1. amorphous HfSiO4, reaction Hf-O + H2O → Hf-OH + H-O of one molecule with one Hf-O bond, at one 1.98 Å bond picked as typical, with the attacked Hf bonded to 6 O, and the leaving O to 1 Si and 1 Hf at an angle of 134° to the bond: PBE0-D3(BJ) on r²SCAN+rVV10 geometries (remark: a learned potential made the glass) theoretical band gap at Γ of the host cell before the molecule is added 6.72 eV, theoretical supercell band gap at Γ with the unreacted molecule nearby 6.79 eV
2. Si44N62H26 supercell representing amorphous SiN:H with 20 at% H, reaction Si-H + NH3 → Si-NH2 + H2 of one molecule with one Si-H bond, at one 1.49 Å bond picked for a low product, with the attacked Si bonded to 1 H and 3 N, and the leaving H to 1 Si: PBE0-D3(BJ) on r²SCAN+rVV10 geometries (remark: the glass is a bond-switching model) theoretical band gap at Γ of the host cell before the molecule is added 5.20 eV, theoretical supercell band gap at Γ with the unreacted molecule nearby 5.21 eV, theoretical Eg (Γ point, TS) 5.17 eV, theoretical Γ-point band gap of the product supercell 5.32 eV
3. hydrogenated amorphous silicon carbon nitride (SiCN:H) with 39 at.% H (model composition Si36N22C28H54), reaction Si-C + H2O → Si-OH + H-C of one molecule with one Si-C bond, at one 1.92 Å bond picked for a low transition state, with the attacked Si bonded to 2 N and 2 C, and the leaving C to 1 H and 3 Si at angles of 93°, 102° and 146° to the bond: r²SCAN+rVV10 (remark: the glass is a bond-switching model) theoretical band gap at Γ of the host cell before the molecule is added 3.94 eV, theoretical supercell band gap at Γ with the unreacted molecule nearby 3.83 eV, theoretical Eg (Γ point, TS) 3.90 eV, theoretical Γ-point band gap of the product supercell 3.94 eV
4. hydrogenated amorphous silicon carbide (SiC:H) with 42% H (modelled as Si40C44H60), reaction Si-C + HF → Si-F + H-C of one molecule with one Si-C bond, at one 1.89 Å bond picked as typical, with the attacked Si bonded to 4 C, and the leaving C to 2 H and 2 Si at angles of 105°, 107° and 115° to the bond: PBE0-D3(BJ) on r²SCAN+rVV10 geometries (remark: the glass is a bond-switching model) theoretical band gap at Γ of the host cell before the molecule is added 4.32 eV, theoretical supercell band gap at Γ with the unreacted molecule nearby 4.34 eV, theoretical Γ-point band gap of the product supercell 4.24 eV